pristine Ru(0001), ordered monolayer of the carboxylic acid C12H22O2 (R-COOH → RCOO* + ½ H2, R = undec-10-enyl), 3.97 molecules per nm², 1 per cell
functional: BEEF-vdW on rev-vdW-DF2 geometries
remark: this kind of calculation missed its lab check; such changes were mostly too negative
change in work function on coating: -1.22 eV

Zn-substituted wurtzite BeO (25% cation-site substitution), stress-free, one quasi-random Be36Zn12O48 cell
functional: r2SCAN
remark: not checked against measurements
static permittivity perpendicular to c (at fixed strain): 7.82
static permittivity along c (at fixed strain): 8.71
optical permittivity perpendicular to c: 3.23
optical permittivity along c: 3.30